Simulation summary

## aqueous [Cr(C2H3O2)(OH)(H2O)4]⁺, octahedral, quartet, ligand bound by 1 carboxyl O; ligand, in any protonation state: acetate
B3LYP-D4/C-PCM with no outer waters results
bond length from Cr to the ligand's carboxyl O: 1.949 Å
bond length from Cr to hydroxide: 1.866 Å
shortest bond length from Cr to water: 2.015 Å
longest bond length from Cr to water: 2.096 Å